A-lanthanum(III) oxide, substitutional manganese impurity at the lanthanum site (Mn_La), overall spin moment 3 μB when the defect charge is +1, 4 μB when it is 0, metastable arrangement when it is +1 by DD-r2SCAN (remark: one charge is never the lowest (negative U); may be a broken-symmetry spin state; the host also self-traps holes; from an extrapolated curve; such barriers missed their lab check, and real ones can be far lower) -> ΔEb for hole capture, q = 0 (classical, from potential energy curves along the configuration coordinate) 0.01 eV
α-cristobalite SiO2 (101) with silanol number αOH = 4.9 nm⁻² (single silanols), surface O atom (bonded to H and Si, and to Al of the adsorbate; donating an H bond to O; 0.1 Å below the adsorbate-free surface's top heavy atom) beside intact adsorbed Al(iBu)3, surface coverage 0.61 nm⁻² by PBEsol ΔSCF on r2SCAN+rVV10 geometries (remark: its lab check passed, but had no case like this) -> EB(O 1s) (adsorbate-free surface E_vac = 0, calibrated to one experimental line) 539.04 eV, O 1s binding energy shift relative to the substrate peak 1.10 eV
amorphous HfO2 with 6.7 OH per nm², N,N-dimethylaniline adsorbed, 1.19 nm² cell by r2SCAN+rVV10 (remark: one patch of a glass that a learned potential made) -> change in the cell's dipole moment on adsorption (positive if its positive end points outward) 0.25 e Å, ZPE correction to the adsorption energy 0.07 eV, ΔS_ads (harmonic, 250 °C, 1 bar) -203 J/(mol K)
organosilicate glass (SiCOH) with one methyl group to three Si (modelled as Si30C10O55H30), reaction Si-CH3 + H2O → Si-OH + CH4 of one molecule with one Si-CH3 bond, at one 1.83 Å bond picked for a low transition state, with the attacked Si bonded to 3 O and 1 C, and the leaving C to 3 H and 1 Si at angles of 110°, 111° and 112° to the bond by r2SCAN+rVV10 (remark: the glass is a bond-switching model) -> ΔE_ZPE (free gas + empty glass → pre-reactive complex) 0.12 eV, transition-state ΔZPE with respect to the free molecule and the bare glass -0.03 eV, zero-point energy correction to the energy of reaction (from the gas-phase molecule and the empty glass, with the by-product released as free gas) 0.01 eV
the reaction SiHF3* → SiHF2* + F* on Si-terminated NbSi2(10-12) by harmonic transition-state theory on r2SCAN+rVV10//rev-vdW-DF2 (remark: the same calculation in rev-vdW-DF2 missed its lab check on barriers) -> log10 of the rate constant of the forward reaction in s⁻¹ at 200 °C 9.0, log10 of the rate constant of the forward reaction in s⁻¹ at 300 °C 9.4, log10 of the rate constant of the forward reaction in s⁻¹ at 400 °C 9.8, 300 °C reverse rate constant per site at unit coverages, log10(k/s⁻¹) 8.0, log10 of the probability of reaction per surface impingement from the gas at 300 °C -3.7
NiSi (Pnma), dissolved Mo, rich limits set by the pure elements or spontaneous vacancies, ignoring other compounds by r²SCAN (remark: this method missed its lab check) -> equilibrium activation energy for diffusion by the Ni vacancy mechanism, relative to its most stable site (Ni-rich limit) 3.97 eV, Si-rich equilibrium activation enthalpy of diffusion via V_Ni, with its most stable site as the zero of energy 3.02 eV
a-Al2O3 with W(110) top and bottom electrodes, O atom (bonded to 2 Al at 1.81 Å and 1 W at 2.12 Å; 2.1 Å into the amorphous Al2O3 from the electrode's outer plane) in a stack by r2SCAN ΔSCF (remark: atoms' shifts narrowly missed their lab check; one small model of the interface; the stack has a lower, rebuilt form; the shift's zero is unsure by a few tenths of an eV) -> O 1s BE shift (reference: mean peak position in amorphous Al2O3, 3–5.5 Å from the metal) -1.55 eV
a-Al2O3 with 7.2 F/nm², reaction [C6H7N]* + MoO2Cl2 → [C6H7N]·MoO2Cl2 at a full inhibitor layer of aniline (bound by aniline → aniline*; 0.9 per nm²), 1.11 nm² supercell by r2SCAN+rVV10 (remark: not checked against measurements; one patch of a glass that a learned potential made; the slab has a lower form) -> ETS − E(separated reactants) 0.43 eV, ETS − EIS, with the adsorbed state as initial state (IS) 1.45 eV, energy change of reaction from isolated reactants to adsorbed products 0.42 eV, ΔEr for non-interacting reactants going to non-interacting products 1.42 eV
cassiterite (stannic oxide), indium-vacancy pair (In_Sn–V_O), charge +1, atom: In with 5 O at 2.05 to 2.13 Å, part of the defect by HSE06 ΔSCF on r2SCAN geometries (remark: such values missed their lab check, which had only other elements) -> In 3d BE shift referenced to the indium-on-tin defect with charge -1 1.31 eV
the aqueous equilibrium [SnF2(OH)2(H2O)2] + HF ⇌ [SnF3(OH)(H2O)2] + H2O by ωB97M-V/SMD//B3LYP-D4 with 12 explicit outer waters plus a DLPNO-CCSD(T) correction found without them (remark: not checked against measurements, and ωB97M-V/SMD's mean absolute error on binding constants is 1.8 log units) -> log10(Keq) at T = 25 °C 3.4
CH3C(O)CHC(CH2)O(ads) → CH3C(O)CHCCH2(ads) + O(ads) on Si-terminated PtSi(011) (axes b < a < c) by RPBE//rev-vdW-DF2 -> activation energy from the adsorbed reactant 1.09 eV
Mg-doped m-ZrO2 (P21/c), 3.12 cat% Mg, with 1.56% compensating O vacancies, on a (001) polar-phase template at -2% epitaxial strain, in its own energetically favored orientation, one Zr31MgO63 quasirandom configuration by r²SCAN (remark: not checked against measurements) -> ΔE vs. polar Pca21 film -37.8 meV per formula unit